Computed values

formula	space group	case	functional	density of states within about 0.2 eV of the Fermi level [states/eV per atom]	energy relative to the unstrained cell [meV/atom]	uniaxial stress, positive in tension [GPa]
ZrPd5Ga	P4/mmm	+1% uniaxial strain along [001]	r²SCAN	0.165	0.589	1.065